First-principles data

formula, space group, case, functional, result
LaN2, Fm-3m, -, DFT (LDA), N(E) within ~0.2 eV of EF 1.422 states/eV per atom; mean carrier speed at the Fermi energy 2.967 10⁵ m/s
CoNiAl3, "Imm2, No. 44", -0.5% equibiaxial strain in (100), PET-OMat-S (machine-learned potential), V/N 13.3 Å³ per atom